[HSE06] monoclinic HfO2, Vac_{Hf}–Si_{Hf} complex, charge -3, spin 1/2, about C1 symmetry, nucleus: Hf with 7 O at 2.03 to 2.23 Å, 2.11 Å from the atom with the most spin (remark: the isotropic part lacks core polarization): smallest-magnitude principal value of the ¹⁷⁷Hf hyperfine tensor = -24.6 MHz, principal component of A(¹⁷⁷Hf) with the second-largest magnitude = -25.1 MHz, principal component of A(¹⁷⁷Hf) with the largest absolute value = -26.7 MHz